(010)-oriented Ca₃Sc₂HfAs₆ surface in C2/m, no. 12, 11.8 Å thin film by HISS => calculated smallest direct gap 1.237 eV
CaCo2Sn2 in I4/mmm, (101) surface, 3.9 Å film by BEEF-vdW (remark: doubtful) => work function 4.4 eV
MgNi4O8 in R-3m, S substituting for O (3-fold site), 1 in 16 by optPBE-vdW (remark: not the ground state) => substitution energy 1.1 eV
CsKLiSb in P2₁/m, no. 11 by DFT-HSE06 => mean distance from K to its 13 nearest neighbours 4.022 Å, mean distance from Cs to its 13 nearest neighbours 4.032 Å